r2SCAN+rVV10 run on a-SiO2–ZrO2 (94 mol% SiO2, 6 mol% ZrO2) (remark: a learned potential made the glass) finished: harmonic heat capacity (500 K) = 0.919 J/(g K), harmonic heat capacity (600 K) = 0.980 J/(g K)
r2SCAN+rVV10 run on a-Al2O3–CaO (34.2 mol% Al2O3, 65.8 mol% CaO) (remark: a learned potential made the glass) finished: harmonic heat capacity (500 K) = 0.915 J/(g K), harmonic heat capacity (600 K) = 0.952 J/(g K)
r2SCAN+rVV10 run on amorphous Si oxynitride with 45% N (remark: a learned potential made the glass) finished: harmonic heat capacity (500 K) = 0.963 J/(g K), harmonic heat capacity (600 K) = 1.03 J/(g K)
r2SCAN+rVV10 run on amorphous La74Al20Zr6 oxide (remark: a learned potential made the glass) finished: harmonic heat capacity (500 K) = 0.419 J/(g K), harmonic heat capacity (600 K) = 0.429 J/(g K)
r2SCAN+rVV10 run on a-Ge8Te32Se60 (at.%) (remark: a learned potential made the glass) finished: harmonic heat capacity (500 K) = 0.261 J/(g K), harmonic heat capacity (600 K) = 0.263 J/(g K)
r2SCAN+rVV10 run on amorphous La71Ti15Y14 oxide (remark: a learned potential made the glass) finished: harmonic heat capacity (500 K) = 0.416 J/(g K), harmonic heat capacity (600 K) = 0.425 J/(g K)
r2SCAN+rVV10 run on a-TiO2–Nb2O5 (88.9 mol% TiO2, 11.1 mol% Nb2O5) (remark: a learned potential made the glass) finished: harmonic heat capacity (100 K) = 0.228 J/(g K), harmonic heat capacity (150 K) = 0.368 J/(g K), harmonic heat capacity (200 K) = 0.478 J/(g K), harmonic heat capacity (250 K) = 0.562 J/(g K), harmonic heat capacity (300 K) = 0.624 J/(g K), harmonic heat capacity (400 K) = 0.704 J/(g K)
r²SCAN run on Ca70Zr20La10 metallic glass (remark: a learned potential made the glass; the alloy has partly unmixed; some cells are partly ordered) finished: harmonic heat capacity (500 K) = 0.410 J/(g K), harmonic heat capacity (600 K) = 0.411 J/(g K)
r²SCAN run on Fe64Ta20Si16 metallic glass (at.%) (remark: a learned potential made the glass; some cells are partly ordered) finished: harmonic heat capacity (100 K) = 0.176 J/(g K), harmonic heat capacity (150 K) = 0.236 J/(g K), harmonic heat capacity (200 K) = 0.268 J/(g K), harmonic heat capacity (250 K) = 0.287 J/(g K), harmonic heat capacity (300 K) = 0.298 J/(g K), harmonic heat capacity (400 K) = 0.309 J/(g K)
r2SCAN+rVV10 run on a-In2O3–SnO2–Al2O3 (78.7 mol% In2O3, 14.8 mol% SnO2, 6.5 mol% Al2O3) (remark: a learned potential made the glass) finished: harmonic heat capacity (100 K) = 0.165 J/(g K), harmonic heat capacity (150 K) = 0.241 J/(g K), harmonic heat capacity (200 K) = 0.299 J/(g K), harmonic heat capacity (250 K) = 0.341 J/(g K), harmonic heat capacity (300 K) = 0.371 J/(g K), harmonic heat capacity (400 K) = 0.409 J/(g K)
r2SCAN+rVV10 run on a-Hf0.68Lu0.32O0.74N0.74 (remark: a learned potential made the glass) finished: harmonic heat capacity (500 K) = 0.278 J/(g K), harmonic heat capacity (600 K) = 0.287 J/(g K)
r2SCAN+rVV10 run on a-Ta2O5–TeO2 (18.3 mol% Ta2O5, 81.7 mol% TeO2) (remark: a learned potential made the glass) finished: harmonic heat capacity (100 K) = 0.161 J/(g K), harmonic heat capacity (150 K) = 0.226 J/(g K), harmonic heat capacity (200 K) = 0.275 J/(g K), harmonic heat capacity (250 K) = 0.312 J/(g K), harmonic heat capacity (300 K) = 0.339 J/(g K), harmonic heat capacity (400 K) = 0.374 J/(g K)
r2SCAN+rVV10 run on a-HfO2–TiO2–ZrO2 (54 mol% HfO2, 24 mol% TiO2, 22 mol% ZrO2) (remark: a learned potential made the glass) finished: harmonic heat capacity (100 K) = 0.136 J/(g K), harmonic heat capacity (150 K) = 0.212 J/(g K), harmonic heat capacity (200 K) = 0.272 J/(g K), harmonic heat capacity (250 K) = 0.317 J/(g K), harmonic heat capacity (300 K) = 0.350 J/(g K), harmonic heat capacity (400 K) = 0.392 J/(g K)
r2SCAN+rVV10 run on a-TiO2–ZrO2–MgO (60 mol% TiO2, 28 mol% ZrO2, 12 mol% MgO) (remark: a learned potential made the glass) finished: harmonic heat capacity (500 K) = 0.726 J/(g K), harmonic heat capacity (600 K) = 0.753 J/(g K)
r2SCAN+rVV10 run on amorphous Sn61Ge25In14 oxide (remark: a learned potential made the glass) finished: harmonic heat capacity (100 K) = 0.163 J/(g K), harmonic heat capacity (150 K) = 0.245 J/(g K), harmonic heat capacity (200 K) = 0.309 J/(g K), harmonic heat capacity (250 K) = 0.358 J/(g K), harmonic heat capacity (300 K) = 0.395 J/(g K), harmonic heat capacity (400 K) = 0.443 J/(g K)
r2SCAN+rVV10 run on a-ZrO2–Al2O3 (80.2 mol% ZrO2, 19.8 mol% Al2O3) (remark: a learned potential made the glass) finished: harmonic heat capacity (100 K) = 0.182 J/(g K), harmonic heat capacity (150 K) = 0.297 J/(g K), harmonic heat capacity (200 K) = 0.391 J/(g K), harmonic heat capacity (250 K) = 0.463 J/(g K), harmonic heat capacity (300 K) = 0.516 J/(g K), harmonic heat capacity (400 K) = 0.585 J/(g K)
r2SCAN+rVV10 run on a-Si0.33Al0.28Mg0.23B0.16O0.67N0.59 (remark: a learned potential made the glass) finished: harmonic heat capacity (500 K) = 1.04 J/(g K), harmonic heat capacity (600 K) = 1.11 J/(g K)
r2SCAN+rVV10 run on a-Ag11Se60S29 (at.%) (remark: a learned potential made the glass) finished: harmonic heat capacity (500 K) = 0.355 J/(g K), harmonic heat capacity (600 K) = 0.357 J/(g K)
r2SCAN+rVV10 run on amorphous Al55B45 oxide (remark: a learned potential made the glass) finished: harmonic heat capacity (500 K) = 1.10 J/(g K), harmonic heat capacity (600 K) = 1.18 J/(g K)
r2SCAN+rVV10 run on a-Al0.65Ca0.19B0.16O0.73N0.45 (remark: a learned potential made the glass) finished: harmonic heat capacity (500 K) = 0.993 J/(g K), harmonic heat capacity (600 K) = 1.05 J/(g K)
r2SCAN+rVV10 run on a-In6Sb13Se81 (at.%) (remark: a learned potential made the glass) finished: harmonic heat capacity (500 K) = 0.284 J/(g K), harmonic heat capacity (600 K) = 0.285 J/(g K)
r2SCAN+rVV10 run on a-Al2O3–ZrO2–HfO2 (43.9 mol% Al2O3, 44.6 mol% ZrO2, 11.5 mol% HfO2) (remark: a learned potential made the glass) finished: harmonic heat capacity (100 K) = 0.177 J/(g K), harmonic heat capacity (150 K) = 0.295 J/(g K), harmonic heat capacity (200 K) = 0.396 J/(g K), harmonic heat capacity (250 K) = 0.476 J/(g K), harmonic heat capacity (300 K) = 0.538 J/(g K), harmonic heat capacity (400 K) = 0.619 J/(g K)
r²SCAN run on a-W50B40Ta10 (remark: a learned potential made the glass) finished: harmonic heat capacity (500 K) = 0.198 J/(g K), harmonic heat capacity (600 K) = 0.204 J/(g K)
r²SCAN run on Fe74Sc13B13 metallic glass (at.%) (remark: a learned potential made the glass) finished: harmonic heat capacity (100 K) = 0.251 J/(g K), harmonic heat capacity (150 K) = 0.348 J/(g K), harmonic heat capacity (200 K) = 0.403 J/(g K), harmonic heat capacity (250 K) = 0.435 J/(g K), harmonic heat capacity (300 K) = 0.456 J/(g K), harmonic heat capacity (400 K) = 0.479 J/(g K)
r2SCAN+rVV10 run on a-SnO2–ZrO2 (77 mol% SnO2, 23 mol% ZrO2) (remark: a learned potential made the glass) finished: harmonic heat capacity (100 K) = 0.159 J/(g K), harmonic heat capacity (150 K) = 0.241 J/(g K), harmonic heat capacity (200 K) = 0.306 J/(g K), harmonic heat capacity (250 K) = 0.355 J/(g K), harmonic heat capacity (300 K) = 0.391 J/(g K), harmonic heat capacity (400 K) = 0.436 J/(g K)
r2SCAN+rVV10 run on amorphous Nb44Ti38W11Si7 oxide (remark: a learned potential made the glass) finished: harmonic heat capacity (100 K) = 0.201 J/(g K), harmonic heat capacity (150 K) = 0.308 J/(g K), harmonic heat capacity (200 K) = 0.392 J/(g K), harmonic heat capacity (250 K) = 0.456 J/(g K), harmonic heat capacity (300 K) = 0.504 J/(g K), harmonic heat capacity (400 K) = 0.569 J/(g K)
r²SCAN run on W64Nb36 metallic glass (at.%) (remark: a learned potential made the glass; some cells are partly ordered) finished: harmonic heat capacity (100 K) = 0.115 J/(g K), harmonic heat capacity (150 K) = 0.139 J/(g K), harmonic heat capacity (200 K) = 0.149 J/(g K), harmonic heat capacity (250 K) = 0.155 J/(g K), harmonic heat capacity (300 K) = 0.158 J/(g K), harmonic heat capacity (400 K) = 0.161 J/(g K)
r²SCAN run on amorphous Co72Si18Ta10 (remark: a learned potential made the glass) finished: harmonic heat capacity (100 K) = 0.196 J/(g K), harmonic heat capacity (150 K) = 0.269 J/(g K), harmonic heat capacity (200 K) = 0.308 J/(g K), harmonic heat capacity (250 K) = 0.331 J/(g K), harmonic heat capacity (300 K) = 0.344 J/(g K), harmonic heat capacity (400 K) = 0.359 J/(g K)
r²SCAN run on Fe53Cr18Zr9P20 metallic glass (at.%) (remark: a learned potential made the glass) finished: harmonic heat capacity (100 K) = 0.248 J/(g K), harmonic heat capacity (150 K) = 0.336 J/(g K), harmonic heat capacity (200 K) = 0.383 J/(g K), harmonic heat capacity (250 K) = 0.410 J/(g K), harmonic heat capacity (300 K) = 0.426 J/(g K), harmonic heat capacity (400 K) = 0.443 J/(g K)
r2SCAN+rVV10 run on a-SnO2–In2O3–SiO2–Ga2O3 (59.5 mol% SnO2, 10.7 mol% In2O3, 21.4 mol% SiO2, 8.3 mol% Ga2O3) (remark: a learned potential made the glass) finished: harmonic heat capacity (100 K) = 0.169 J/(g K), harmonic heat capacity (150 K) = 0.254 J/(g K), harmonic heat capacity (200 K) = 0.322 J/(g K), harmonic heat capacity (250 K) = 0.374 J/(g K), harmonic heat capacity (300 K) = 0.413 J/(g K), harmonic heat capacity (400 K) = 0.466 J/(g K)
r2SCAN+rVV10 run on amorphous In57Zn43 oxide (remark: a learned potential made the glass) finished: harmonic heat capacity (500 K) = 0.458 J/(g K), harmonic heat capacity (600 K) = 0.470 J/(g K)
r2SCAN+rVV10 run on a-SiO2–Al2O3–P2O5 (62.1 mol% SiO2, 22.1 mol% Al2O3, 15.9 mol% P2O5) (remark: a learned potential made the glass) finished: harmonic heat capacity (100 K) = 0.264 J/(g K), harmonic heat capacity (150 K) = 0.417 J/(g K), harmonic heat capacity (200 K) = 0.545 J/(g K), harmonic heat capacity (250 K) = 0.653 J/(g K), harmonic heat capacity (300 K) = 0.743 J/(g K), harmonic heat capacity (400 K) = 0.879 J/(g K)